hydroxylated tetragonal SrTiO3(001), SrO-ended, with 3.3 OH that bridge two Sr and 3.3 lattice OH per nm², etch step *Sr + *OH + HF(g) → *Sr-F + H2O(g) (HF turning OH into H2O, with its F going to Sr), 1.21 nm² supercell by ωB97M-V//r²SCAN+rVV10 (remark: not checked against measurements; the surface is metastable, as it has a lower form) -> ΔE_rxn (separated reactants → separated products) -0.07 eV, energy of reaction at the most favorable site found, from isolated reactants to desorbed products -0.79 eV, reaction energy from the separated reactants to the adsorbed products, before desorption -1.36 eV
BN (No. 216), As_i, q = -1 by DFT-PBEsol (remark: from a small supercell, whose images affect the defect strongly) -> As–B distance to the 2 nearest B neighbors 1.83 Å, k_stretch(As–B) for the 2 nearest B atoms 24.8 eV/Å², interatomic distance r(As–B) to the 3rd closest B atom 1.84 Å, As–B bond-stretching force constant k (3rd closest B atom) 22.8 eV/Å², separation between arsenic and its 4th closest neighboring boron atom 1.86 Å, spring constant along the line from arsenic to the 4th closest boron atom 22.0 eV/Å²
O-deficient site (V_O) with 2 H added, close to the a-Al2O3/a-InGaZn4O7 interface, 1.9 Å deep in a-Al2O3, measured from interface 1 by hybrid DFT (HSE06) (remark: one site in one model; the passivant doesn't stay bonded at the defect; its depth differs with its charge; this method missed its lab check) -> thermodynamic charge-state transition energy (+4/+2) measured from the valence band top of amorphous InGaZn4O7 2.39 eV
clean (-111) face of HfO2 in the monoclinic phase, C atom (bonded to 3 H and N; C-N 1.46 Å) of intact adsorbed Hf(NMe2)4, surface coverage 0.76 nm⁻² by HSE06 ΔSCF on r²SCAN+rVV10 geometries (remark: its lab check passed, but had no case like this) -> EB(C 1s) (adsorbate-free surface E_vac = 0, calibrated to one experimental line) 290.89 eV
relaxed Si0.5Ge0.5(001) capped with SiO2, Si atom (bonded to 1 O at 1.67 Å, 2 Ge at 2.39 to 2.43 Å and 1 Si at 2.43 Å; 1.3 Å into the Si0.5Ge0.5 from the interface) in a stack by PBEsol ΔSCF on HSE06 geometries (remark: atoms' shifts narrowly missed their lab check; one small model of the interface; the alloy is an ordered stand-in; the frozen core made Si's shifts 12% too large in test molecules) -> ΔBE(Si 2p) vs. the Si0.5Ge0.5 interior mean 0.78 eV, initial-state shift ΔEB of the Si 2p level relative to its mean in the interior of the Si0.5Ge0.5 0.54 eV, final-state term of ΔEB(Si 2p) relative to the mean line in the Si0.5Ge0.5 interior 0.24 eV
gaseous Ti(NCO)(OMe)2, name: (isocyanato)dimethoxotitanium by ωB97M-V//ωB97X-D3(BJ) (remark: not checked against measurements) -> adiabatic ionization potential 7.37 eV
the reaction CH2OH* → HCHO* + H* on Ru/Si-terminated CsCl-type RuSi(110) by optB88-vdW//rev-vdW-DF2 (remark: not checked against measurements) -> ΔrE for separately adsorbed species -0.29 eV
Si(110) surface with all other sites capped by H, band of the antisymmetric Si-H stretch of SiH3 bonded to Si (one mode per cell) at the reacting site after the step Si2H6(g) → Si2H5* + H* (at two bonded surface atoms (bare Ge and bare Ge)), 1.3 nm² surface cell by DFT-PBEsol (remark: the product may have lower forms) -> harmonic frequency ω 2158 1/cm
MgO (Fm-3m), Cl on O's site, in its lowest form at each charge by DFT (r2SCAN) (remark: not checked against measurements) -> Ω_rel for q = +1 with EF at the valence-band maximum 14.1 Å3, trace of the relaxation volume tensor for q = +1, EF at the CBM 23.9 Å3, strain derivative of the defect formation energy, dE_f/dε, for biaxial tension in the (001) plane, q = +1, EF at the VBM -204 meV/%, first derivative of the defect formation energy with respect to tensile strain, [110] uniaxial stress, q = +1, Fermi level pinned at the top of the valence band -97 meV/%
gaseous C2F5CH=CH2, name: 3,3,4,4,4-pentafluoro-1-butene by binary-encounter-Bethe (BEB) theory on Hartree-Fock orbitals with an ωB97M-V threshold (remark: not checked against measurements) -> total EI cross section (12 eV) 0.0781 Å², total EI cross section (15 eV) 0.413 Å², total EI cross section (20 eV) 1.44 Å², total EI cross section (30 eV) 4.72 Å², total EI cross section (50 eV) 8.72 Å², total EI cross section (70 eV) 10.4 Å²
InGaZnO4 (amorphous, quench rate = 270 K/ps), O atom (neighbours Ga at 1.83 Å (which has 4 O), Ga at 1.85 Å (4 O), Zn at 1.98 Å (5 O); 3.2 Å from the defect) at an O vacancy holding one H (charge +1; as H on metal; the missing O was bonded to 2 In and 2 Zn; nearest metals Zn at 2.0 Å, Zn at 2.0 Å, In at 2.1 Å, Zn at 3.2 Å and Ga at 3.3 Å) by HSE06 on r²SCAN geometries (remark: such values missed their lab check; a learned potential made the glass; includes a lasting rearrangement of the glass) -> ¹⁷O quadrupole coupling constant (C_Q) 4.70 MHz, asymmetry parameter η of the electric field gradient tensor 0.65
SiH2Cl2 adsorbed on Ni/Si-terminated NiSi(111) precovered with 2.6 Si per nm², 1.16 nm² cell by r²SCAN+rVV10//rev-vdW-DF2 (remark: the same calculation in rev-vdW-DF2 missed its lab check on clean surfaces) -> binding energy to the surface (negative if bound) -0.40 eV, change in adsorption energy relative to the clean surface (positive = weaker binding) 0.02 eV